DFT results

We ran PBEsol ΔSCF on r²SCAN+rVV10 geometries on a Ga atom (bonded to 3 N, and to O of the surface) of intact adsorbed Ga(NMe2)3 on a-InGaZnO4 functionalized with OH at 6.9 groups/nm² (adsorbate coverage of 0.86 per nm²) (remark: its lab check passed, but had no case like this; one small patch, and a learned potential made the glass; the surface is metastable, as it has a lower form; a bond of the surface opens) and found that its XPS chemical shift of Ga 2p3/2 from the substrate component is 0.34 eV.